mTASK gives a neutral Nb vacancy (site 2 of 3) in Hf5Nb3CN7 (space group Pm) (32-atom cell) a DOS within ~0.4 eV of E_F of 0.247 states/eV per atom. DFT-PBEsol gives substitutional Zn on the Pt site in CaF2-type platinum dialuminide (6.25% Zn-doped) a DOS within ~0.4 eV of E_F of 0.372 states/eV per atom. DFT (r2SCAN) gives substitutional Ga on the C site (next to 3 C) in GeSiC3 (space group #44) (substituted fraction x = 1/30) a DOS within ~0.4 eV of E_F of 0.082 states/eV per atom. HISS gives the neutral O interstitial in LaAu2Ge2 (space group #129) (40-atom supercell) a DOS within ~0.4 eV of E_F of 0.265 states/eV per atom. DFT (r2SCAN) predicts that Ca4Ir (space group Pm-3m) has a DOS within ~0.4 eV of E_F of 0.608 states/eV per atom. MS1 gives a neutral missing Nb atom (next to 6 Se) in NbWS2Se2 (space group #156) (48-atom supercell) a DOS within ~0.4 eV of E_F of 0.287 states/eV per atom. DFT (r2SCAN) gives the neutral B interstitial in VMnNi14 (space group #123) (32-atom supercell) (remark: doubtful) a DOS within ~0.4 eV of E_F of 0.975 states/eV per atom, a spin polarisation in the vicinity of the Fermi level of -50.29 %, a net spin magnetization integrated over the cell of 18.34 Bohr magnetons and a maximum local spin moment of 3.560 Bohr magnetons. r²SCAN+rVV10 predicts that substitutional Li on the Si site in HfNi2Si2 (space group #139) (10% Li-doped) has a DOS within ~0.4 eV of E_F of 0.570 states/eV per atom. DFT (r2SCAN) predicts that PdCu6 (space group #123) has a DOS within ~0.4 eV of E_F of 0.287 states/eV per atom. DFT (r2SCAN) gives substitutional Re on the Mg site in spinel Mg2VO4 (substituted fraction x = 1/8) a DOS within ~0.4 eV of E_F of 0.222 states/eV per atom, a spin polarisation in the vicinity of the Fermi level of 97.00 %, a net spin magnetization integrated over the cell of 9 Bohr magnetons and a maximum local spin moment of 1.660 Bohr magnetons. DFT-PBEsol gives Cd substituting for Sb (site 3 of 3) in Mo2Sb3 (space group C2/m) (1 in 18) (remark: doubtful: the average over energy may be far from the value at the Fermi level itself, and can even change the other way) a DOS within ~0.4 eV of E_F of 0.522 states/eV per atom. DFT (LDA) predicts that substitutional Cu on the Co site in Co3NiAs3S5 (space group #146) (substituted fraction x = 1/6) has a DOS within ~0.4 eV of E_F of 0.486 states/eV per atom.